1. 4H-SiC, complex formed by O in an interstitial position and Ga replacing Si (O_i–Ga_Si), 4H polytype, charge 0, spin 1/2, on the quasi-cubic site of Si, about Cs symmetry, nucleus: C with 1 O at 1.35 Å and 2 Si at 1.81 Å, with the most spin: HSE06 principal ¹³C hyperfine value (smallest in size) 11.5 MHz, principal ¹³C hyperfine value (middle in size) 14.9 MHz, principal ¹³C hyperfine value (largest in size) 213 MHz, core-polarization part of the isotropic ¹³C hyperfine coupling -76.4 MHz
2. C (Fd-3m), complex formed by H in an interstitial position and Mg on a lattice site (H_i–Mg_C), charge 0, spin 1/2, about Cs symmetry, nucleus: C with 4 C at 1.52 to 1.55 Å, 2.27 Å from the atom with the most spin, mean of 4 alike: HSE06 principal ¹³C hyperfine value (smallest in size) 17.6 MHz, principal ¹³C hyperfine value (middle in size) 17.7 MHz, principal ¹³C hyperfine value (largest in size) 29.5 MHz, core-polarization part of the isotropic ¹³C hyperfine coupling -3.68 MHz